DFT results

At the DFT-PBEsol level, La2Zr2O5Te2 [I4/mmm] shows an elastic Debye temperature θD of 328.7 K.
At the DFT-HSE06 level, a neutral W antisite on the In site in WPt6In [P4/mmm] (32-atom cell, from the pure elements) (remark: doubtful: it includes the strain energy of another functional's geometry) shows a defect formation energy of 3.0 eV.
At the DFT-r2SCAN level, Lu replacing Mo in alpha-molybdenum diboride (25% Lu) shows a density of electronic states g(E) within roughly 0.4 eV on either side of the Fermi level of 0.380 states/eV per atom.
According to DFT-r2SCAN, Mn substituting for V (6-fold site) in Ta4V9 [R-3m] (1 in 36) has a unit cell dimension a of 4.971 Å, a cell parameter along the c axis of 27.06 Å, an average bond length at the dopant site (6 nearest neighbors) of 2.460 Å and a lattice volume change on a per-atom basis of -0.339 %.
According to MACE-MPA-0 (machine-learned potential), TaMn3Ni12 [P4/mmm] has a single-crystal elastic constant C44 of 126.6 GPa and a νH of 0.288.
At the DFT-r2SCAN level, a neutral Te antisite on the Se site (site 2 of 2) in Cd5S2Se2Te [P1] (30-atom cell, from the pure elements) shows a defect formation energy of 0.5 eV.
At the PBEsol+DMFT level, Fe12CoGe3 [Pm-3m] shows a maximum PM-phase persistent d-shell moment of 2.222 μB and a largest instantaneous d-electron local moment of 2.536 μB.
According to PET-OMAD-S (machine-learned potential), the Sc3BiTe2(110) surface [I4/mmm] (5.8 Å film) has a surface energy per unit area of 0.4 J/m².